Calculated properties

GFN1-xTB (tight binding) gives Sn2GeSi (Pmm2) (-2.25% uniaxial strain along [100]) a strain energy of 2.726 meV atom⁻¹ and a σ (uniaxial, tension positive) of -1.190 GPa.
r2SCAN predicts that Ga2In2AsSb3 (Pm, No. 6) (-1% biaxial strain in the (100) plane) has a strain energy of 2.228 meV atom⁻¹ and a mean biaxial stress (tension positive) of -1.159 GPa.
SevenNet-0 (machine-learned potential) gives LaH2F (P6/mmm, No. 191) (+1.6% uniaxial strain along [11-20], other dimensions held) a strain energy of 1.596 meV atom⁻¹ and a σ (uniaxial, tension positive) of 1.824 GPa.
PET-MAD-S 1.6 (machine-learned potential) gives IrAgCuIn (Pmmm) (-0.75% biaxial strain in the (001) plane) a strain energy of 1.312 meV atom⁻¹ and a mean biaxial stress (tension positive) of -1.851 GPa.
CHGNet 0.3.0 (machine-learned potential) gives Ge3SiO8 (P2, No. 3) (+1.5% uniaxial strain along [100]) a strain energy of 1.506 meV atom⁻¹ and a σ (uniaxial, tension positive) of 3.571 GPa.
PET-MAD-S 1.6 (machine-learned potential) predicts that LaAlO3 (I4/mcm) (+1% uniaxial strain along [001]) has a strain energy of 0.807 meV atom⁻¹ and a σ (uniaxial, tension positive) of 2.364 GPa.
PBEsol predicts that a sheet of HfSe2 (+1.6% biaxial strain in its plane) has a strain energy of 5.164 meV atom⁻¹ and an average in-plane stress (tensile positive) of 1.306 N/m.
PBE gives ScIn3N4 (Pm-3m, No. 221) (-1.2% uniaxial strain along [111]) a strain energy of 1.750 meV atom⁻¹ and a σ (uniaxial, tension positive) of -3.512 GPa.
PET-MAD-S 1.6+D3(BJ) (machine-learned potential) predicts that InGaSSe (P-6m2, No. 187) (+1% biaxial strain in the (0001) plane) has a strain energy of 1.639 meV atom⁻¹ and a mean biaxial stress (tension positive) of 1.029 GPa.
PBE predicts that Al2PSb (R3m) (+3.6% shear strain between [1-100] and [11-20]) has a strain energy of 3.929 meV atom⁻¹ and a shear stress of 1.383 GPa.
LDA gives Li2SnMoO6 (R-3, No. 148) (-3% biaxial strain in the (0001) plane) a strain energy of 14.73 meV atom⁻¹ and a mean biaxial stress (tension positive) of -7.640 GPa.
Stillinger-Weber (force field) predicts that Cd6SSe2Te3 (Cm, No. 8) (-1.5% biaxial strain in the (001) plane) has a strain energy of 3.639 meV atom⁻¹ and a mean biaxial stress (tension positive) of -1.298 GPa.
PET-OMat-S (machine-learned potential) predicts that BaSr2Nb3O9 (P4/mmm, No. 123) (+0.8% biaxial strain in the (110) plane) has a strain energy of 1.413 meV atom⁻¹ and a mean biaxial stress (tension positive) of 2.055 GPa.
CHGNet 0.3.0 (machine-learned potential) predicts that MnP-type NiSi (-0.8% biaxial strain in the (001) plane) has a strain energy of 0.587 meV atom⁻¹ and a mean biaxial stress (tension positive) of -1.004 GPa.
PBEsol gives Y2Zr2O7 pyrochlore (-2.4% biaxial strain in the (001) plane, other dimensions held) a strain energy of 20.53 meV atom⁻¹ and a mean biaxial stress (tension positive) of -11.15 GPa.
PBE predicts that β-SiC (-1% uniaxial strain along [001]) has a strain energy of 1.065 meV atom⁻¹ and a σ (uniaxial, tension positive) of -3.130 GPa.
PET-OMat-S (machine-learned potential) gives FeCoGeSi (P21) (+1.5% biaxial strain in the (001) plane, other dimensions held) a strain energy of 6.315 meV atom⁻¹ and a mean biaxial stress (tension positive) of 5.508 GPa.
r2SCAN predicts that MoN (P63/mmc, No. 194) (+2.4% uniaxial strain along [0001]) has a strain energy of 11.17 meV atom⁻¹ and a σ (uniaxial, tension positive) of 14.84 GPa.
MEAM (force field) predicts that Fe2Co (R32, No. 155) (-0.75% biaxial strain in the (0001) plane) has a strain energy of 1.415 meV atom⁻¹ and a mean biaxial stress (tension positive) of -2.704 GPa.
PET-OMAD-S (machine-learned potential) gives LiC6 (P6/mmm) (+3% biaxial strain in the (0001) plane, other dimensions held) a strain energy of 46.17 meV atom⁻¹ and a mean biaxial stress (tension positive) of 27.16 GPa.
MACE-MPA-0 (machine-learned potential) gives SrCu4As2 (R-3m) (-3% biaxial strain in the (0001) plane) a strain energy of 19.82 meV atom⁻¹ and a mean biaxial stress (tension positive) of -6.434 GPa.
PET-OMat-S+D3(BJ) (machine-learned potential) gives NaCl-type YbSe (+2% biaxial strain in the (001) plane) a strain energy of 12.56 meV atom⁻¹ and a mean biaxial stress (tension positive) of 4.356 GPa.
PET-OMAD-S (machine-learned potential) gives a sheet of SnPbSSe (+1.5% biaxial strain in its plane) a strain energy of 4.504 meV atom⁻¹ and an average in-plane stress (tensile positive) of 1.051 N/m.
LDA gives a sheet of ZrS2 (+1.5% uniaxial strain along a shortest lattice vector, other dimensions held) a strain energy of 2.211 meV atom⁻¹ and a uniaxial stress as force per unit width (positive for tension) of 1.238 N/m.
PBE predicts that KNaGeF6 (F-43m, No. 216) (-0.5% biaxial strain in the (001) plane) has a strain energy of 0.172 meV atom⁻¹ and a mean biaxial stress (tension positive) of -0.356 GPa.
r2SCAN predicts that TiNbN2 (P4/mmm, No. 123) (+2% uniaxial strain along [100]) (remark: doubtful) has a strain energy of 3.534 meV atom⁻¹.
SevenNet-0 (machine-learned potential) gives LiMn2S4 (Fd-3m, No. 227) (-0.75% uniaxial strain along [110]) a strain energy of 0.152 meV atom⁻¹ and a σ (uniaxial, tension positive) of -0.374 GPa.
PBE gives Ga4AlAs3Sb2 (Cm, No. 8) (+0.8% biaxial strain in the (001) plane) a strain energy of 0.931 meV atom⁻¹ and a mean biaxial stress (tension positive) of 0.821 GPa.
PET-OMat-S (machine-learned potential) predicts that Pd3Bi2Se2 (C2/m) (-1% biaxial strain in the (100) plane) has a strain energy of 0.854 meV atom⁻¹ and a mean biaxial stress (tension positive) of -0.600 GPa.
rev-vdW-DF2 gives Nb2WMoS8 (P-6m2, No. 187) (+0.5% uniaxial strain along [11-20]) a strain energy of 0.186 meV atom⁻¹ and a σ (uniaxial, tension positive) of 0.898 GPa.
PBE predicts that a sheet of ZrTe5 (+1.5% biaxial strain in its plane) has a strain energy of 3.832 meV atom⁻¹ and an average in-plane stress (tensile positive) of 0.928 N/m.
MACE-MPA-0 (machine-learned potential) predicts that Si2GeSn (P-4m2) (+0.75% biaxial strain in the (001) plane) has a strain energy of 0.776 meV atom⁻¹ and a mean biaxial stress (tension positive) of 0.669 GPa.